Simulation summary

Stillinger-Weber (force field) run on ordered ZnSe₀.₅Te₀.₅ [P3m1], +2% biaxial strain in the (10-10) plane finished: strain energy E_s = 7.617 meV per atom, mean in-plane normal stress in the tension-positive convention = 2.314 GPa
PBE+D3(BJ) run on beta-indium monoselenide, +1% biaxial strain in the (0001) plane finished: strain energy E_s = 1.184 meV per atom, mean in-plane normal stress in the tension-positive convention = 0.714 GPa
CHGNet 0.3.0 (machine-learned potential) run on ordered W₀.₅Mo₀.₅ [Cmmm], +4.5% biaxial strain in the (010) plane, other dimensions held finished: strain energy E_s = 112.1 meV per atom, mean in-plane normal stress in the tension-positive convention = 21.34 GPa
SevenNet-0 (machine-learned potential) run on SnSiGe2O8 [P-1], +0.5% biaxial strain in the (001) plane finished: strain energy E_s = 0.551 meV per atom, mean in-plane normal stress in the tension-positive convention = 1.756 GPa
PET-OMAD-S (machine-learned potential) run on ZnInAlO4 [Imma], +2.25% shear strain between [100] and [001] finished: strain energy E_s = 1.792 meV per atom, shear component of the stress tensor = 2.280 GPa
GGA-PBEsol run on Al₂Ga₃AsSb₄ [Imm2], +6.75% shear strain between [100] and [001] finished: strain energy E_s = 15.47 meV per atom, shear component of the stress tensor = 2.640 GPa
MACE-MPA-0 (machine-learned potential) run on CrMoO₄ [Cmm2], -1% uniaxial strain along [100] (remark: doubtful: it relaxed to a cell whose proportions differ from the given one's by over 8%) finished: strain energy E_s = 1.457 meV per atom, tension-positive uniaxial stress = -4.179 GPa
SevenNet-0 (machine-learned potential) run on TaRuSr₂O₆ [P4/mmm], +0.8% biaxial strain in the (001) plane finished: strain energy E_s = 1.600 meV per atom, mean in-plane normal stress in the tension-positive convention = 2.407 GPa